First-principles data

At the ωB97M-V/C-PCM//B3LYP-D4 level, the aqueous cleavage of the Si-Ge bond of SiF3-Ge(SiH3)3 (a cluster model of SiGe) by OH⁻ (3 further explicit waters, etchant at 1 mol/L, associative path) (remark: this method missed its lab check) shows a Gibbs free energy of the first intermediate (adduct) relative to the separated reactants at 25 °C of -79.8 kJ/mol, a Gibbs free energy of TS2 (Si–Ge bond cleavage) relative to the separated reactants at 25 °C of -57.5 kJ/mol, a free energy of intermediate 2, with the bond cleaved and a new group on the centre, relative to the isolated reactants at 25 °C of -71.7 kJ/mol, a G(TS3, Si-O forming) − G(separated reactants) at 25 °C of -62.8 kJ/mol, a free energy of the third intermediate, with the bond cleaved and a new group attached to the centre, with respect to the isolated reactants at 25 °C of -71.0 kJ/mol and a G(INT4) − G(separated reactants), bond broken, new group on the center, 25 °C of -60.3 kJ/mol. According to r²SCAN-D4//ωB97X-D3(BJ), an intermediate of the gas-phase ligand exchange Rh(hfac)(CO)2 + AlCl3 → RhCl(CO)2 + Al(hfac)Cl2 (singlet, with both the old and the new bonds; hfac: hexafluoroacetylacetonate) (remark: not checked against measurements) has a H_rel (298 K, separated reactants as zero) of -102.7 kJ/mol.